Computed values

Crystal; Case; Method; Remark; Isotropic ¹⁷O hyperfine constant a_iso [MHz]; Smallest-magnitude principal value of the ¹⁷O hyperfine tensor [MHz]; ¹⁷O hyperfine tensor eigenvalue of second-largest magnitude [MHz]; Principal ¹⁷O hyperfine coupling constant of largest magnitude [MHz]
amorphous form of InGaZnO₄; "O atom (neighbours Ga at 1.85 Å (which has 4 O), In at 2.21 Å (5 O), In at 2.28 Å (5 O), Zn at 2.40 Å (5 O); 3.46 Å from the defect) at an O vacancy holding two H (charge +1; as one H on metal and a hydroxyl; the missing O was bonded to 1 In and 2 Ga; nearest metals Ga at 2.0 Å, Ga at 2.2 Å, In at 2.3 Å, Zn at 2.9 Å and Zn at 3.0 Å)"; r²SCAN; "not checked against measurements; a learned potential made the glass; it may ionize in a larger cell; this form is never the stable one in HSE06"; -75.7; -70.3; -70.6; -86.2